Task: estimate the DFT-HSE06 result for ordered Mg0.5Zn0.5TlF3 (space group Fm-3m) (remark: doubtful: it includes the strain energy of another functional's geometry).
Answer: alloy formation enthalpy from the Pm-3m parent compounds MgTlF3 and ZnTlF3 0.100 meV atom⁻¹